DFT results

At the rVV10 level, triclinic C10H7N3 (P-1) (-1.2% biaxial strain in the (010) plane) (remark: doubtful) shows an electron effective mass m* of 3.07 m_e.
According to TM, Mo3S2Te4 (P3m1) (on the lattice of Sn3S2Te4) has a magnetic moment of 0.7 μB/atom.
According to DFT-r2SCAN, orthorhombic Nb6Mg3Ag (Amm2) has a formation energy from the elements of 0.1 eV per atom.
At the OFR2 level, orthorhombic K2PdS2 (Cmc2_1) shows a calculated smallest direct gap of 1.595 eV.
According to DFT (LDA), orthorhombic CuOF (Pna2_1) (remark: doubtful) has a volume of 10 Å³/atom.
According to PBEsol+DMFT, Li2MnSnSe4 (I-4) (+3% biaxial strain in the (110) plane, other dimensions held) has a largest screened d-shell local moment in the paramagnetic phase of 4.811 Bohr magnetons and a largest instantaneous d-shell magnetic moment of 4.831 Bohr magnetons.
At the DFT-PBEsol level, Au3Ag (I4/mmm) shows an elastic stiffness c13 of 149.2 GPa, an elastic stiffness c33 of 184.4 GPa, an elastic stiffness c44 of 44.53 GPa, a Poisson's ratio (Voigt–Reuss–Hill average) of 0.411, a polycrystalline longitudinal sound velocity of 3.423 km s⁻¹ and a transverse acoustic velocity vT in polycrystalline form of 1.333 km s⁻¹.
According to SevenNet-l3i5 (machine-learned potential), Ta2S5 (Cmmm) (remark: without LO-TO splitting) has a highest Γ-point phonon frequency of 376 cm-1.
At the DD-r²SCANH level, monoclinic Te2SeSO8 (Cm) (-2.4% uniaxial strain along [100]) shows a calculated smallest direct gap of 5.288 eV.
According to PET-OMAD-S (machine-learned potential), YSc2Hf3N6 (C2/m) (+1% biaxial strain in the (010) plane) has a strain energy Es of 3.331 meV atom⁻¹ and a half-trace of the in-plane stress tensor (compression negative) of 4.651 GPa.
According to EV93, orthorhombic TaW3 (Immm) (+1.5% biaxial strain in the (100) plane) has a density of states N(E) averaged over approximately EF ± 0.2 eV of 0.386 states/eV per atom and a mean Fermi velocity ⟨vF⟩ of 7.084 10⁵ m/s.
According to LAK, RuPtP (F-43m) (+0.5% biaxial strain in the (110) plane) has a density of states N(E) averaged over approximately EF ± 0.2 eV of 0.323 states/eV per atom and a mean Fermi velocity ⟨vF⟩ of 8.999 10⁵ m/s.
At the optB88-vdW level, Al5PAs4 (Imm2) (remark: doubtful) shows an electron effective mass m* of 0.39 m_e.
At the DFT-PBEsol level, tetragonal Co2AlCu (P4mm) shows a magnetic moment of 0.6 μB/atom.
At the r²SCAN+SOC level, trigonal Sc3TiSn2N2 (P3m1) shows a volume of 16 Å³/atom.
According to HSE12s, monoclinic La2YIn3Te6 (C2/m) (remark: doubtful) has an electron effective mass m* of 0.53 m_e.